hydroxylated monoclinic HfO2(-111), with 2.3 terminal OH and 2.3 bridging OH per nm², surface Hf atom (bonded to 6 O, and to O of the adsorbate; 1.9 Å below the adsorbate-free surface's top heavy atom) beside reacted SOCl2 (split into ClOS (on Hf and O) and Cl (on Hf)), coverage 0.76 per nm² by HSE06 ΔSCF on r2SCAN+rVV10 geometries (remark: its lab check passed, but had no case like this; its calibration, in a metal, may not carry over; other products may be lower; less sure for a transition metal in a compound) => Hf 4f7/2 binding energy (referenced to the vacuum level of the adsorbate-free surface, calibrated to one measured line) 21.47 eV